First-principles data

optB88-vdW//rev-vdW-DF2 gives *CH3CH2C(O)CHCHCHCH → *CH3CH2C(O)CHCHCCH + *H over Mo(110) (remark: the same calculation in rev-vdW-DF2 missed its lab check) a transition-state energy relative to the adsorbed reactant of 0.40 eV.
RPBE//rev-vdW-DF2 predicts that the CH3CH2CH2* → CH3CHCH2* + H* step on the Ni-terminated δ-Ni2Si(100) slab (axes b < a < c) has a transition-state energy relative to the adsorbed reactant of 0.25 eV.
RPBE//rev-vdW-DF2 gives the reaction Ru(CH3NC(CH3)NCH2)* → Ru* + CH3NC(CH3)NCH2* on Ru(10-11) (remark: an earlier saddle may be higher) a transition-state energy relative to the adsorbed reactant of 0.81 eV.
r2SCAN+rVV10//rev-vdW-DF2 predicts that Ta(CH3O)2(NH)* decomposition to Ta(CH3O)2* and NH* over the N-terminated (10-11) facet of epsilon-TaN (remark: the same calculation in rev-vdW-DF2 missed its lab check) has a transition-state energy relative to the adsorbed reactant of 1.08 eV.
r2SCAN+rVV10//rev-vdW-DF2 predicts that *CH3CH2CH2 → *CH3CH2CH + *H over Ni(111) (remark: the same calculation in rev-vdW-DF2 missed its lab check) has a transition-state energy relative to the adsorbed reactant of 0.48 eV.
r2SCAN+rVV10//rev-vdW-DF2 gives the reaction SiF* → F* + Si* on Si-terminated tetragonal WSi2(112) (remark: the same calculation in rev-vdW-DF2 missed its lab check; the surface itself rearranges) a transition-state energy relative to the adsorbed reactant of 0.96 eV.
RPBE//rev-vdW-DF2 gives the reaction Co(NO)* → Co* + NO* on Al/Co-terminated CoAl(110) (remark: the saddle has no imaginary mode on a rigid slab; may include the slab's own magnetism; an earlier saddle may be higher) a transition-state energy relative to the adsorbed reactant of 0.57 eV.
rev-vdW-DF2 gives the surface reaction AlH(Me-amd)(ads) → AlH(ads) + Me-amd(ads) on Rh(111) (Me-amd: N,N'-dimethylacetamidinate) (remark: this method missed its lab check; DFT didn't follow the whole path) a transition-state energy relative to the adsorbed reactant of 0.79 eV.
optB88-vdW//rev-vdW-DF2 predicts that the surface reaction CH2NH2(a) → CHNH2(a) + H(a) on the Si termination of HfSi(210) (unit cell axes b < c < a) (remark: the same calculation in rev-vdW-DF2 missed its lab check) has a transition-state energy relative to the adsorbed reactant of 0.84 eV.
r2SCAN+rVV10//rev-vdW-DF2 gives the dissociation of adsorbed Al(CH3)3F into adsorbed Al(CH3)2F and CH3 on the Al-terminated RuAl(100) surface (remark: the same calculation in rev-vdW-DF2 missed its lab check; the saddle has no imaginary mode on a rigid slab) a transition-state energy relative to the adsorbed reactant of 0.15 eV.
RPBE//rev-vdW-DF2 predicts that CH3O* → CH3* + O* on the Al-terminated Al3Ta(110) surface (remark: a structure isn't fully relaxed) has a transition-state energy relative to the adsorbed reactant of 1.53 eV.
optB88-vdW//rev-vdW-DF2 predicts that H loss from AlH(N(CH3)2)* to form Al(N(CH3)2)* + H* on IrAl(110) (Al/Ir-terminated) (remark: the same calculation in rev-vdW-DF2 missed its lab check; a bond is so stretched that an adsorbate may be little more than its pieces) has a transition-state energy relative to the adsorbed reactant of 0.17 eV.
optB88-vdW//rev-vdW-DF2 predicts that the reaction SiH2I2* → SiH2I* + I* on Si-terminated tetragonal MoSi2(112) precovered with 12.1 O per nm² (1.24 nm² cell) (remark: the same calculation in rev-vdW-DF2 missed its lab check on clean surfaces' barriers; the surface itself rearranges; the layer has a lower arrangement that the search missed; the barrier may be too high, as the path starts above the reactants' lowest state; the layer rearranges into a higher form than its reference, and a lower one may exist; may include a further rebuilding of the surface) has a transition-state energy relative to the adsorbed reactant of 4.03 eV and an activation energy of the reverse reaction from the separately adsorbed products of 4.36 eV.
r2SCAN+rVV10//rev-vdW-DF2 predicts that the reaction Ti(CH3)Cl3* → TiCl3* + CH3* on Al-terminated γ-TiAl(110) (remark: the same calculation in rev-vdW-DF2 missed its lab check; the slab's lower magnetic state isn't used) has a transition-state energy relative to the adsorbed reactant of 0.76 eV and an ETS − E(gas-phase reactant) of -1.74 eV.
RPBE//rev-vdW-DF2 predicts that the reaction ZrCpCl* → ZrCl* + (Cp)* on Si-terminated ZrSi2(021) (axes c < a < b) (remark: DFT didn't follow the whole path) has a transition-state energy relative to the adsorbed reactant of 1.67 eV.
r2SCAN+rVV10//rev-vdW-DF2 predicts that PF3* → PF2* + F* on the Si-terminated NiSi2(111) surface (remark: the same calculation in rev-vdW-DF2 missed its lab check) has a transition-state energy relative to the adsorbed reactant of 0.81 eV and an ETS − E(gas-phase reactant) of 0.47 eV.
RPBE//rev-vdW-DF2 predicts that the dissociation of adsorbed C2H5 into adsorbed CH3CH and H on the Al/Rh-terminated RhAl(110) surface has a transition-state energy relative to the adsorbed reactant of 0.69 eV.
r2SCAN+rVV10//rev-vdW-DF2 predicts that Al(CH2CHCH2)(CH3)* → Al(CH2CHCH2)* + CH3* on Al/Ni-terminated NiAl(110) (remark: the same calculation in rev-vdW-DF2 missed its lab check) has a transition-state energy relative to the adsorbed reactant of 0.65 eV.
rev-vdW-DF2 predicts that the reaction cyclo[C(CH3)CH2CH2CHCH]* → MeCpH* + H* on Al/Sc-terminated Al3Sc(111) (MeCpH: 1-methylcyclopentadiene) (remark: this method missed its lab check) has a transition-state energy relative to the adsorbed reactant of 0.72 eV.
RPBE//rev-vdW-DF2 gives CH3OH* → CH3* + OH* on Ni/Si-terminated NiSi(111) a transition-state energy relative to the adsorbed reactant of 0.76 eV and an ETS − E(gas-phase reactant) of 0.52 eV.
rev-vdW-DF2 predicts that *AlHF2 → *AlF2 + *H over W(110) (remark: this method missed its lab check) has a transition-state energy relative to the adsorbed reactant of 0.02 eV and an ETS − E(gas-phase reactant) of -2.46 eV.
r2SCAN+rVV10//rev-vdW-DF2 gives I loss from TiI4* to form TiI3* and I* on the Si-terminated (111) facet of C54-type TiSi2 already bearing 17.6 Ti adatoms per nm² (1.36 nm² cell) (remark: the same calculation in rev-vdW-DF2 missed its lab check on clean surfaces' barriers; an adsorbed state may be short-lived; it may split as it lands) a transition-state energy relative to the adsorbed reactant of 0.15 eV.
optB88-vdW//rev-vdW-DF2 gives the surface reaction RhCl* → Rh* + Cl* on the Si-terminated MnP-type RhSi(011) surface (axes b < a < c) (remark: the same calculation in rev-vdW-DF2 missed its lab check) a transition-state energy relative to the adsorbed reactant of 0.26 eV.
r2SCAN+rVV10//rev-vdW-DF2 gives the dissociation of adsorbed Al(C2H5)2(CH3) into adsorbed Al(C2H5)2 and CH3 on the Al-terminated Al3Ti(110) surface (remark: the same calculation in rev-vdW-DF2 missed its lab check) a transition-state energy relative to the adsorbed reactant of 0.02 eV and an ETS − E(gas-phase reactant) of -1.24 eV.